crystal; symmetry; case; functional; remark; result
orthorhombic AgLaY; #63; -; r2SCAN; doubtful; "isotropically averaged Drude plasma energy 3.241 eV; bulk resistivity × MFP, directional mean 16.76 10⁻¹⁶ Ω m²"
Sc6AlGaSi4; C2/m; -1.6% biaxial strain in the (001) plane; PET-OMAD-S (machine-learned potential); without LO-TO splitting; maximum zone-center phonon frequency (no LO-TO splitting) 404 cm-1